[r2SCAN+rVV10] bare diamond(100), with symmetric dimers (2×1), O atom (bonded to C, and to C of the surface; accepting an H bond from O) of intact adsorbed acetylacetone (enol), coverage 0.99 per nm² (remark: at best metastable, as a reacted form is lower): r(O-C) = 1.48 Å, O–C bond length to the surface = 1.43 Å, r(H···A) as hydrogen-bond acceptor from O–H = 1.78 Å, z − z(top heavy atom of the adsorbate-free surface) = 1.3 Å
[r2SCAN+rVV10] bare MgO(100), O atom (bonded to C, and to 4 Mg of the surface) of intact adsorbed Mo(CO)6, coverage 0.71 per nm² (remark: a bond of the surface opens): r(O-C) = 1.41 Å, smallest r(O–Mg) to a substrate atom = 2.11 Å, maximum O–Mg bond distance to the substrate = 2.35 Å, z − z(top heavy atom of the adsorbate-free surface) = 0.3 Å
[r2SCAN+rVV10] amorphous Si2N2O with surface densities of 1.7 NH2, 3.4 OH and 3.4 NH per nm², O atom (in CO; bonded to C; accepting an H bond from N) of reacted CO (turned into CH2NO (with NH2 from the slab, on Si)), coverage 0.85 per nm² (remark: one small patch, and a learned potential made the glass; the surface is metastable, as it has a lower form; other products may be lower): r(O-C) = 1.23 Å, r(H···A) as hydrogen-bond acceptor from N–H = 2.17 Å, z − z(top heavy atom of the adsorbate-free surface) = 0.9 Å
[r2SCAN+rVV10] pristine Co(0001), O atom (bonded to C, and to Co of the surface; one of 2 alike) of intact adsorbed CoCp(CO)2, coverage 1.19 per nm²: r(O-C) = 1.23 Å, O–Co bond length to the surface = 2.14 Å, z − z(top heavy atom of the adsorbate-free surface) = 2.1 Å
[r2SCAN+rVV10] pristine Cu(100), O atom (in C5MoO5; bonded to C; one of 5 alike) of reacted Mo(CO)6 (split into C5MoO5 (on Cu) and CO (on Cu)), coverage 0.99 per nm² (remark: other products may be lower): r(O-C) = 1.16 Å, z − z(top heavy atom of the adsorbate-free surface) = 2.8 Å
[r2SCAN+rVV10] pristine Ir(111), O atom (bonded to C and Ti) of intact adsorbed Ti(OMe)4, coverage 0.98 per nm²: r(O-C) = 1.41 Å, r(O-Ti) = 1.80 Å, z − z(top heavy atom of the adsorbate-free surface) = 3.6 Å
[r2SCAN+rVV10] pristine Pt(111), O atom (in C6H5CoO; bonded to C) of the adsorbed product of the step CoCp(CO)2 → Co(C5H5)(CO)* + CO*, coverage 0.94 per nm² (remark: not fully relaxed in its magnetic state; the product may have lower forms): r(O-C) = 1.17 Å, z − z(top heavy atom of the adsorbate-free surface) = 2.8 Å
[PBEsol at r2SCAN's lattice] 4H-SiC in P63mc, Ga on Si's site next to interstitial O, 4H polytype, charge 0, Cs symmetry: oxygen–carbon bond distance in the defect center = 1.360 Å
[r2SCAN+rVV10] hydroxylated rutile SnO2(110), with 4.7 terminal OH and 4.7 bridging OH per nm², O atom (in CHO2; bonded to C; accepting an H bond from O) of the adsorbed product of the step OH* + HCOOH → O2CH* + H2O, coverage 0.78 per nm² (remark: the product may have lower forms): r(O-C) = 1.23 Å, r(H···A) as hydrogen-bond acceptor from O–H = 1.46 Å, z − z(top heavy atom of the adsorbate-free surface) = 1.2 Å
[r2SCAN+rVV10] bare TiN(100), O atom (in CH3O; bonded to C, and to Ti of the surface) of the adsorbed product of the step MeOH → OMe* + H* (MeOH dissociates at a bond to H), coverage 0.86 per nm² (remark: the program warned about the relaxation's electronic state; the product may have lower forms): r(O-C) = 1.39 Å, O–Ti bond length to the surface = 1.83 Å, z − z(top heavy atom of the adsorbate-free surface) = 2.0 Å
[r2SCAN+rVV10] α-cristobalite SiO2(101) surface carrying 4.9 Si-H per nm², O atom (in C2H5O2; bonded to C, and to Si of the surface) of reacted acetic acid (turned into C2H5O2 (with H from the slab, on Si)), coverage 0.61 per nm² (remark: other products may be lower): r(O-C) = 1.43 Å, O–Si bond length to the surface = 1.62 Å, z − z(top heavy atom of the adsorbate-free surface) = 0.9 Å
[r2SCAN+rVV10] amorphous Al2O3 with 7.2 F atoms/nm², O atom (bonded to C, and to Al of the surface) of intact adsorbed hexafluoroacetylacetone (enol), coverage 0.90 per nm² (remark: one small patch, and a learned potential made the glass; the surface is metastable, as it has a lower form): r(O-C) = 1.26 Å, O–Al bond length to the surface = 1.86 Å, z − z(top heavy atom of the adsorbate-free surface) = 0.1 Å